Calculated properties

Q: What does r²SCAN give for sigma-9 (221)[1-10] symmetric tilt grain boundary in bcc Mo containing Ar (Mo substitutional site, 1.8 Å off the boundary plane, 1 solute/0.89 nm²) (remark: this method missed its lab check)?
A: The segregation energy relative to a substitutional site in bulk Mo (negative = favorable segregation) is -2.10 eV.

Task: estimate the PBEsol ΔSCF on r2SCAN+rVV10 geometries result for an N atom (in a molecule with no bond to the surface; bonded to 2 C and Hf; one of 3 alike) of intact adsorbed HfCp(NMe2)3 on amorphous SiO2 with 4.1 Si-CH3 per nm² (coverage 0.69 per nm²) (remark: not checked against measurements; one small patch, and a learned potential made the glass).
Answer: nitrogen 1s core-electron binding-energy shift relative to N bonded to 2 C and Hf in gaseous HfCp(NMe2)3, averaged over 3 such atoms -0.82 eV